DFT results

[PET-OMat-S (machine-learned potential)] TiSiC2 [#160] (remark: without LO-TO splitting): highest optical phonon frequency at Γ = 733 cm⁻¹
[MACE-MPA-0 (machine-learned potential)] ScInAl2O6 [#146], under biaxial strain of -2% in the (11-20) plane (remark: without LO-TO splitting): highest optical phonon frequency at Γ = 699 cm⁻¹